DFT results

At the DFT-r2SCAN level, orthorhombic Zr3Ir4Ge2Si2 in Immm shows an avg. Bader charge (Zr) of 1.69 e, an avg. Bader charge (Ir) of -1.34 e, an avg. Bader charge (Ge) of -0.69 e and an avg. Bader charge (Si) of 0.85 e.
At the DFT-r2SCAN level, monoclinic La6N5F in C2/m shows an avg. Bader charge (La) of 1.69 e, an avg. Bader charge (N) of -1.85 e and an avg. Bader charge (F) of -0.89 e.
According to r²SCAN+rVV10, triclinic C8H21NO4S in P-1 has an avg. Bader charge (C) of 0.07 e, an avg. Bader charge (H) of 0.10 e, an avg. Bader charge (O) of -1.39 e, an avg. Bader charge (N) of -1.11 e and an avg. Bader charge (S) of 4.03 e.
According to r²SCAN+rVV10, K2CdBr4 in P21 has an avg. Bader charge (K) of 0.85 e, an avg. Bader charge (Cd) of 0.99 e and an avg. Bader charge (Br) of -0.67 e.
According to r²SCAN+rVV10, trigonal Cs3CaIn2Br9 in P-3m1 has an avg. Bader charge (Cs) of 0.88 e, an avg. Bader charge (Ca) of 1.54 e, an avg. Bader charge (In) of 1.14 e and an avg. Bader charge (Br) of -0.72 e.
At the r²SCAN+rVV10 level, monoclinic C3H8O6P2Zn in P21/c shows an avg. Bader charge (Zn) of 1.42 e, an avg. Bader charge (H) of 0.21 e, an avg. Bader charge (C) of -0.47 e, an avg. Bader charge (P) of 3.66 e and an avg. Bader charge (O) of -1.50 e.
At the DFT-r2SCAN level, orthorhombic Li3AsSe4 in Pmn21 shows an avg. Bader charge (Li) of 0.88 e, an avg. Bader charge (As) of 0.72 e and an avg. Bader charge (Se) of -0.84 e.
According to DFT-r2SCAN, hexagonal Ni2ZrGa in P63/mmc has an avg. Bader charge (Ni) of -0.82 e, an avg. Bader charge (Zr) of 1.66 e and an avg. Bader charge (Ga) of -0.01 e.
At the DFT-r2SCAN level, rhombohedral Ca4TiTa3N8 in R-3m shows an avg. Bader charge (Ca) of 1.37 e, an avg. Bader charge (Ti) of 1.94 e, an avg. Bader charge (Ta) of 2.37 e and an avg. Bader charge (N) of -1.82 e.
According to DFT-r2SCAN, hexagonal Pt2NbGa in P63/mmc has an avg. Bader charge (Pt) of -1.14 e, an avg. Bader charge (Nb) of 1.59 e and an avg. Bader charge (Ga) of 0.68 e.
At the r²SCAN+U level, monoclinic PbV(PO4)2 in C2/m shows an avg. Bader charge (Pb) of 1.59 e, an avg. Bader charge (V) of 2.33 e, an avg. Bader charge (P) of 3.88 e and an avg. Bader charge (O) of -1.46 e.
At the DFT-r2SCAN level, tetragonal Mn5Sb4 in I4/m shows an avg. Bader charge (Mn) of 0.56 e and an avg. Bader charge (Sb) of -0.70 e.
At the DFT-r2SCAN level, monoclinic NaGaGe2O6 in C2/c shows an avg. Bader charge (Na) of 0.89 e, an avg. Bader charge (Ga) of 2.05 e, an avg. Bader charge (Ge) of 2.50 e and an avg. Bader charge (O) of -1.32 e.
According to DFT-r2SCAN, orthorhombic LaPt2Al in Pnma has an avg. Bader charge (La) of 1.69 e, an avg. Bader charge (Pt) of -1.83 e and an avg. Bader charge (Al) of 1.98 e.
According to DFT-r2SCAN, Y2Hf2N3 in C2/m has an avg. Bader charge (Y) of 1.69 e, an avg. Bader charge (Hf) of 1.30 e and an avg. Bader charge (N) of -1.99 e.
At the DFT-r2SCAN level, tetragonal IrAgZn2 in P4/mmm shows an avg. Bader charge (Ir) of -0.78 e, an avg. Bader charge (Ag) of -0.18 e and an avg. Bader charge (Zn) of 0.48 e.
According to r²SCAN+rVV10, C9H7NOS2 in P21/c has an avg. Bader charge (C) of 0.16 e, an avg. Bader charge (H) of 0.10 e, an avg. Bader charge (O) of -1.22 e, an avg. Bader charge (N) of -1.30 e and an avg. Bader charge (S) of 0.20 e.
At the DFT-r2SCAN level, monoclinic Zr2TiNi2Pd2As4 in Pm shows an avg. Bader charge (Zr) of 1.68 e, an avg. Bader charge (Ti) of 1.42 e, an avg. Bader charge (Ni) of -0.14 e, an avg. Bader charge (Pd) of -0.44 e and an avg. Bader charge (As) of -0.90 e.
According to r²SCAN+rVV10, orthorhombic CaPdSb2 in Cmcm has an avg. Bader charge (Ca) of 1.44 e, an avg. Bader charge (Pd) of -0.73 e and an avg. Bader charge (Sb) of -0.36 e.
At the DFT-r2SCAN level, monoclinic Ag2RhF6 in P21/c shows an avg. Bader charge (Ag) of 0.95 e, an avg. Bader charge (Rh) of 1.85 e and an avg. Bader charge (F) of -0.63 e.
At the DFT-r2SCAN level, B2 MgTl in Pm-3m shows an avg. Bader charge (Mg) of 1.43 e and an avg. Bader charge (Tl) of -1.43 e.
According to DFT-r2SCAN, orthorhombic Y2CoSi in Amm2 has an avg. Bader charge (Y) of 1.54 e, an avg. Bader charge (Co) of -1.39 e and an avg. Bader charge (Si) of -1.69 e.
According to DFT-r2SCAN, cubic MgZrRhCu in F-43m has an avg. Bader charge (Mg) of 1.57 e, an avg. Bader charge (Zr) of 1.54 e, an avg. Bader charge (Rh) of -2.06 e and an avg. Bader charge (Cu) of -1.06 e.
According to DFT-r2SCAN, LaYAu2Ge2 in P3m1 has an avg. Bader charge (La) of 1.61 e, an avg. Bader charge (Y) of 1.81 e, an avg. Bader charge (Au) of -1.16 e and an avg. Bader charge (Ge) of -0.55 e.